Computed values

[r2SCAN] Ga2Cd3HgY3 (P-62m): interband ε2 (0.5 eV) = 38, interband ε2 (0.75 eV) = 30, interband ε2 (1 eV) = 23, interband ε2 (1.25 eV) = 24, interband ε2 (1.5 eV) = 24, interband ε2 (2 eV) = 25
[r2SCAN] BaPb3-type yttrium trialuminide: interband ε2 (3 eV) = 19, interband ε2 (5 eV) = 7.6
[r2SCAN] Ga3ZnZr4 (Pmm2): interband ε2 (0.5 eV) = 37, interband ε2 (0.75 eV) = 31, interband ε2 (1 eV) = 26, interband ε2 (1.25 eV) = 21, interband ε2 (1.5 eV) = 18, interband ε2 (2 eV) = 10
[r2SCAN] In5Mg4 (I4/mmm): interband ε2 (3 eV) = 4.0, interband ε2 (5 eV) = 0.98
[r2SCAN] Ag8OF6 (R-3): interband ε2 (0.5 eV) = 2.2, interband ε2 (0.75 eV) = 1.8, interband ε2 (1 eV) = 2.1, interband ε2 (1.25 eV) = 2.4, interband ε2 (1.5 eV) = 2.7, interband ε2 (2 eV) = 3.2
[r2SCAN] Al5Zn2Ag4 (C2/m): interband ε2 (3 eV) = 16, interband ε2 (5 eV) = 2.7
[r2SCAN+rVV10] Sn2GeTe3 (Immm): interband ε2 (0.5 eV) = 19, interband ε2 (0.75 eV) = 43, interband ε2 (1 eV) = 64, interband ε2 (1.25 eV) = 66, interband ε2 (1.5 eV) = 91, interband ε2 (2 eV) = 35
[r2SCAN] Ni5Sr2Ge4 (Fmmm): interband ε2 (0.5 eV) = 77, interband ε2 (0.75 eV) = 38, interband ε2 (1 eV) = 22, interband ε2 (1.25 eV) = 13, interband ε2 (1.5 eV) = 11, interband ε2 (2 eV) = 13
[r2SCAN] LaMg10Pd2 (Fmmm): interband ε2 (3 eV) = 8.9, interband ε2 (5 eV) = 2.6
[r2SCAN] AgCu2Sc2 (P4/mbm): interband ε2 (3 eV) = 8.4, interband ε2 (5 eV) = 5.9
[r2SCAN] InAuNb4 (Cmmm): interband ε2 (0.5 eV) = 53, interband ε2 (0.75 eV) = 59, interband ε2 (1 eV) = 38, interband ε2 (1.25 eV) = 28, interband ε2 (1.5 eV) = 30, interband ε2 (2 eV) = 22
[r2SCAN] ordered Mg0.5Zn0.5Cu (Fm-3m): interband ε2 (3 eV) = 17, interband ε2 (5 eV) = 4.4
[r2SCAN] Sn2GaSr (C2/c): interband ε2 (3 eV) = 14, interband ε2 (5 eV) = 5.3
[r2SCAN] Pt6Pd5V (Cmmm): interband ε2 (3 eV) = 12, interband ε2 (5 eV) = 4.5
[r2SCAN] SnZrRh2 (Pmmn): interband ε2 (0.5 eV) = 37, interband ε2 (0.75 eV) = 26, interband ε2 (1 eV) = 20, interband ε2 (1.25 eV) = 15, interband ε2 (1.5 eV) = 15, interband ε2 (2 eV) = 20
[r2SCAN] Bi2Pd3Se (C2/c): interband ε2 (0.5 eV) = 95, interband ε2 (0.75 eV) = 80, interband ε2 (1 eV) = 59, interband ε2 (1.25 eV) = 49, interband ε2 (1.5 eV) = 36, interband ε2 (2 eV) = 24
[r2SCAN] LaPt2Zn5 (Immm): interband ε2 (3 eV) = 7.9, interband ε2 (5 eV) = 5.7
[r2SCAN] Hg4MgSc2Li (R-3m): interband ε2 (0.5 eV) = 58, interband ε2 (0.75 eV) = 47, interband ε2 (1 eV) = 36, interband ε2 (1.25 eV) = 18, interband ε2 (1.5 eV) = 13, interband ε2 (2 eV) = 12
[r2SCAN] Ga3RuY3 (C2/m): interband ε2 (3 eV) = 9.8, interband ε2 (5 eV) = 8.6
[r2SCAN] ZnPa2Si3 (P-6m2): interband ε2 (3 eV) = 18, interband ε2 (5 eV) = 12
[r2SCAN] GaCu3 (I4/mmm): interband ε2 (3 eV) = 10, interband ε2 (5 eV) = 8.0
[r2SCAN] InCuRu2Sc4 (R-3m): interband ε2 (0.5 eV) = 50, interband ε2 (0.75 eV) = 48, interband ε2 (1 eV) = 31, interband ε2 (1.25 eV) = 18, interband ε2 (1.5 eV) = 13, interband ε2 (2 eV) = 13
[r2SCAN] Na3Hg2 (P42/mnm): interband ε2 (0.5 eV) = 103, interband ε2 (0.75 eV) = 50, interband ε2 (1 eV) = 26, interband ε2 (1.25 eV) = 18, interband ε2 (1.5 eV) = 9.8, interband ε2 (2 eV) = 5.3
[r2SCAN] Zn8Au2Hf (Immm): interband ε2 (3 eV) = 16, interband ε2 (5 eV) = 5.0